Computed values

At the r²SCAN level, rock-salt ZrS (Fm-3m) shows a bulk modulus B of 141 GPa. According to GGA-PBEsol, Ta5W4Ni (P4/mmm) has a bulk modulus B of 252 GPa. At the r²SCAN+rVV10 level, Ca₂Co₃Cd (R3̄m) shows a bulk modulus B of 72 GPa. According to PET-OMat-S (machine-learned potential), WRuCo₄ (F4̄3m) has a bulk modulus B of 149 GPa.